When Mg14GaSb in P-6m2 is calculated with r2SCAN, the permittivity at 633 nm (ε1) is -32 and the permittivity at 633 nm (ε2) is 20.
We ran r2SCAN on Zr3Ir2CuZn2Al in Amm2 and found that its permittivity at 633 nm (ε1) is 0.01 and its permittivity at 633 nm (ε2) is 24.